First-principles data

rev-vdW-DF2 run on dissociation of adsorbed CH into C* and H* on Rh(100) (remark: this method missed its lab check) finished: activation barrier from the adsorbed reactant = 0.64 eV
r2SCAN+rVV10//rev-vdW-DF2 run on reaction cyclo[C(CHC)CCCHCH]* → cyclo[CCCCHCH]* + CHC* on Ru(10-15) precovered with 8.9 O per nm², supercell area of 1.35 nm² (remark: the same calculation in rev-vdW-DF2 missed its lab check on clean surfaces' barriers; the layer rearranges into a higher form than its reference, and a lower one may exist; the search may have missed a lower arrangement of the layer) finished: activation barrier from the adsorbed reactant = 1.57 eV, reverse activation barrier from the separately adsorbed products = 0.56 eV, energy of the transition state less that on the clean surface, both relative to the gas = 2.35 eV
optB88-vdW//rev-vdW-DF2 run on the reaction Al(C2H5)3* → Al(C2H5)2* + C2H5* on Al-terminated γ-TiAl(110) precovered with 2.9 CH3CH(CH3)O per nm², 1.37 nm² cell (remark: the same calculation in rev-vdW-DF2 missed its lab check on clean surfaces' barriers; it may split as it lands; the saddle has no imaginary mode on a rigid slab) finished: activation barrier from the adsorbed reactant = 0.20 eV
r2SCAN+rVV10//rev-vdW-DF2 run on Hf(NH3)I4(ads) → Hf(NH3)I3(ads) + I(ads) on HfN(100) with mixed Hf/N termination (remark: the same calculation in rev-vdW-DF2 missed its lab check) finished: activation barrier from the adsorbed reactant = 0.47 eV
optB88-vdW//rev-vdW-DF2 run on CH3OH* dissociation into CH3* and OH* on Mo(110) with 1.7 preadsorbed C6H6 per nm², supercell area of 1.75 nm² (remark: the same calculation in rev-vdW-DF2 missed its lab check on clean surfaces' barriers; the program warned about an electronic state) finished: activation barrier from the adsorbed reactant = 0.92 eV, reverse activation barrier from the separately adsorbed products = 2.71 eV
r2SCAN+rVV10//rev-vdW-DF2 run on the reaction CH3CH2CH2CH* → CH3CH2CH2C* + H* on Si/Ti-terminated C54-TiSi2(131) (axes a < b < c) (remark: the same calculation in rev-vdW-DF2 missed its lab check) finished: activation barrier from the adsorbed reactant = 0.88 eV
RPBE//rev-vdW-DF2 run on reaction Al(CH3CH(CH2)CH3)Cl* → AlCl* + CH3CH(CH2)CH3* on Al/Cu-terminated θ-CuAl2(101) finished: activation barrier from the adsorbed reactant = 0.80 eV
optB88-vdW//rev-vdW-DF2 run on surface reaction Ni(CH2CHCH2)2* → Ni(CH2CHCH2)(CH2CHCH)* + H* on NiSi (111), Ni/Si-terminated, carrying 2.6 H per nm² beforehand, supercell area of 1.16 nm² (remark: the same calculation in rev-vdW-DF2 missed its lab check on clean surfaces' barriers; the layer rearranges into a higher form than its reference, and a lower one may exist) finished: activation barrier from the adsorbed reactant = 1.02 eV, energy of the transition state relative to the gas-phase reactant = -1.34 eV
rev-vdW-DF2 run on SiH4* → SiH3* + H* on CoSi2(111), Si-terminated, 1.3 iPr-amd nm⁻² precoverage, 1.49 nm² cell, iPr-amd: N,N'-diisopropylacetamidinate (remark: this method missed its lab check on clean surfaces' barriers) finished: activation barrier from the adsorbed reactant = 0.63 eV, reverse activation barrier from the separately adsorbed products = 1.45 eV, energy of the transition state relative to the gas-phase reactant = 0.38 eV
optB88-vdW//rev-vdW-DF2 run on the reaction Ta(N(CH3)2)4(NH2)* → Ta(N(CH3)2)3(NH2)* + N(CH3)2* on N-terminated ε-TaN(10-11) (remark: the same calculation in rev-vdW-DF2 missed its lab check) finished: activation barrier from the adsorbed reactant = 0.40 eV
r2SCAN+rVV10//rev-vdW-DF2 run on the reaction Ni(CO)2* → Ni(CO)* + CO* on Si-terminated NiSi2(111) precovered with 15.6 Ni per nm², 1.15 nm² cell (remark: the same calculation in rev-vdW-DF2 missed its lab check on clean surfaces' barriers) finished: activation barrier from the adsorbed reactant = 0.67 eV, reverse activation barrier from the separately adsorbed products = 0.52 eV, energy of the transition state less that on the clean surface, both relative to the gas = -0.74 eV
r2SCAN+rVV10//rev-vdW-DF2 run on Ru(C2H5)Cl3(ads) → Ru(C2H4)Cl3(ads) + H(ads) on RuAl(110) with mixed Al/Ru termination (remark: the same calculation in rev-vdW-DF2 missed its lab check; the slab's lower magnetic state isn't used) finished: activation barrier from the adsorbed reactant = 0.49 eV
r2SCAN+rVV10//rev-vdW-DF2 run on the reaction HCO* → CH* + O* on Al/Co-terminated CoAl(110) precovered with 3.3 Al(CH3) per nm², 0.91 nm² cell (remark: the same calculation in rev-vdW-DF2 missed its lab check on clean surfaces' barriers; the energy of spin polarization is rev-vdW-DF2's; the program warned about an electronic state; the slab's lower magnetic state isn't used) finished: activation barrier from the adsorbed reactant = 0.55 eV, reverse activation barrier from the separately adsorbed products = 1.41 eV, energy of the transition state less that on the clean surface, both relative to the gas = -0.01 eV
r2SCAN+rVV10//rev-vdW-DF2 run on the reaction Ni(CH3N(CH3)CH2C(CH3)O)* → Ni* + CH3N(CH3)CH2C(CH3)O* on Al-terminated Ni2Al3(10-11) (remark: the same calculation in rev-vdW-DF2 missed its lab check; the saddle has no imaginary mode on a rigid slab; an earlier saddle may be higher) finished: activation barrier from the adsorbed reactant = 0.85 eV
r2SCAN+rVV10//rev-vdW-DF2 run on dissociation of adsorbed RhCl3 into adsorbed RhCl2 and Cl on CH3CH(CH2)CH3-precovered Al/Rh-terminated RhAl(110) (3.0 CH3CH(CH2)CH3/nm²), supercell area of 1.01 nm² (remark: the same calculation in rev-vdW-DF2 missed its lab check on clean surfaces' barriers; the layer rearranges into a higher form than its reference, and a lower one may exist; an adsorbed state may be short-lived; it may split as it lands) finished: activation barrier from the adsorbed reactant = 0.17 eV
optB88-vdW//rev-vdW-DF2 run on decomposition of Ni(PF3)4* to Ni(PF3)3* + PF3* on H-covered Al/Ni-terminated NiAl(110) at 11.0 H/nm², supercell area of 1.64 nm² (remark: the same calculation in rev-vdW-DF2 missed its lab check on clean surfaces' barriers) finished: activation barrier from the adsorbed reactant = 1.22 eV, energy of the transition state relative to the gas-phase reactant = 0.48 eV, energy of the transition state less that on the clean surface, both relative to the gas = -0.09 eV
rev-vdW-DF2 run on the reaction Ir(MeCp)(chd)* → Ir(chd)* + (MeCp)* on Ir(111) precovered with 5.6 CO per nm², 1.61 nm² cell, chd: 1,3-cyclohexadiene (remark: this method missed its lab check on clean surfaces' barriers; includes a transfer of charge that depends on the cell, and is probably overstated; DFT didn't follow the whole path) finished: activation barrier from the adsorbed reactant = 0.81 eV
r2SCAN+rVV10//rev-vdW-DF2 run on dissociation of adsorbed SiF3 into adsorbed SiF2 and adsorbed F on the Si-terminated (021) surface of ZrSi2 (c < a < b setting) (remark: the same calculation in rev-vdW-DF2 missed its lab check; the barrier may be too low, as DFT didn't follow the whole path) finished: activation barrier from the adsorbed reactant = 1.27 eV
r2SCAN+rVV10//rev-vdW-DF2 run on elementary step Al(CH3)3Cl* + * → Al(CH3)3* + Cl* on W(110) (remark: the same calculation in rev-vdW-DF2 missed its lab check; a bond is so stretched that an adsorbate may be little more than its pieces; only an estimate, as no saddle converged; further bonds break past the saddle) finished: activation barrier from the adsorbed reactant = 0.23 eV
optB88-vdW//rev-vdW-DF2 run on SiH3Cl* → SiH2Cl* + H* over Si-terminated tetragonal WSi2(112) in the presence of 4.0 N(CH3)2 per nm², supercell area of 1.24 nm² (remark: the same calculation in rev-vdW-DF2 missed its lab check on clean surfaces' barriers) finished: activation barrier from the adsorbed reactant = 0.80 eV, reverse activation barrier from the separately adsorbed products = 1.42 eV, energy of the transition state relative to the gas-phase reactant = 0.38 eV
optB88-vdW//rev-vdW-DF2 run on HfF4* dissociation to HfF3* + F* over Si-terminated HfSi(210) (lattice constants b < c < a) (remark: the same calculation in rev-vdW-DF2 missed its lab check) finished: activation barrier from the adsorbed reactant = 0.82 eV, energy of the transition state relative to the gas-phase reactant = -1.53 eV
r2SCAN+rVV10//rev-vdW-DF2 run on CH3CH(CH2)CH3 detachment step on Al–Ir-terminated IrAl(110) (AlCp(CH3CH(CH2)CH3)2* → AlCp(CH3CH(CH2)CH3)* + CH3CH(CH2)CH3*) (remark: the same calculation in rev-vdW-DF2 missed its lab check; an adsorbate's ring lies on the surface, and has nearly left its metal) finished: activation barrier from the adsorbed reactant = 0.41 eV
RPBE//rev-vdW-DF2 run on reaction Al(C2H5)* → Al* + C2H5* on Al-terminated D023-ZrAl3(110) finished: activation barrier from the adsorbed reactant = 0.90 eV
RPBE//rev-vdW-DF2 run on reaction SiH3CH3* → CH3* + SiH3* on Si-terminated IrSi(011) (axes b < a < c) precovered with 8.9 CH3 per nm², supercell area of 1.57 nm² (remark: the layer rearranges into a lower form than its reference; the layer has a lower arrangement that the search missed; the barrier may be too high, as the path starts above the reactants' lowest state; counts from the reactant's rearranged layer; the top may be too high, as its layer is in a higher form than the reactant's; the barrier may be too low, as DFT didn't follow the whole path; the reactant is unbound in this method, so this means little) finished: activation barrier from the adsorbed reactant = 3.56 eV
RPBE//rev-vdW-DF2 run on elementary step CH3CH(CH3)OH* + * → CH3CH(CH3)O* + H* on Co(0001) finished: activation barrier from the adsorbed reactant = 0.96 eV, energy of the transition state relative to the gas-phase reactant = 1.04 eV
RPBE//rev-vdW-DF2 run on reaction Mo(CH3NCH2)* → Mo* + CH3NCH2* on Mo/Si-terminated tetragonal MoSi2(110) (remark: the saddle has no imaginary mode on a rigid slab) finished: activation barrier from the adsorbed reactant = 0.82 eV
RPBE//rev-vdW-DF2 run on the reaction MoF6* → MoF5* + F* on Si-terminated Mo3Si(110) precovered with 5.9 CH3 per nm², 1.35 nm² cell (remark: the layer rearranges into a higher form than its reference, and a lower one may exist; DFT didn't follow the whole path) finished: activation barrier from the adsorbed reactant = 1.11 eV, energy of the transition state less that on the clean surface, both relative to the gas = 1.43 eV
optB88-vdW//rev-vdW-DF2 run on reaction Sc(N(CH3)2)3* → Sc(N(CH3)2)2* + N(CH3)2* on Al/Sc-terminated Al3Sc(111) precovered with 5.4 C2H5 per nm², supercell area of 2.03 nm² (remark: the same calculation in rev-vdW-DF2 missed its lab check on clean surfaces' barriers; the layer rearranges into a higher form than its reference, and a lower one may exist) finished: activation barrier from the adsorbed reactant = 1.86 eV, energy of the transition state relative to the gas-phase reactant = 0.66 eV
optB88-vdW//rev-vdW-DF2 run on elementary step cyclo[CCHCHCHCHCH]* → cyclo[CCCHCHCHCH]* + H* on the Si/Ti-terminated Ti5Si3(0001) surface (remark: the same calculation in rev-vdW-DF2 missed its lab check; the program warned about an electronic state) finished: activation barrier from the adsorbed reactant = 0.65 eV
RPBE//rev-vdW-DF2 run on the reaction TaI5* → TaI4* + I* on Si-terminated TaSi2(10-12) precovered with 11.8 Si per nm², 1.53 nm² cell (remark: an adsorbed state may be short-lived; the saddle has no imaginary mode on a rigid slab; the top lies below the separated reactants or products) finished: activation barrier from the adsorbed reactant = -0.07 eV
rev-vdW-DF2 run on CHCHC* → CHC* + CH* on Si-terminated Mo5Si3(110) (remark: this method missed its lab check) finished: activation barrier from the adsorbed reactant = 0.84 eV
RPBE//rev-vdW-DF2 run on reaction Mo(N(CH3)2)4(NH3)* → Mo(N(CH3)2)3(NH3)* + N(CH3)2* on Mo/N-terminated β-Mo2N(001) (remark: only an estimate, as no saddle converged) finished: activation barrier from the adsorbed reactant = 0.31 eV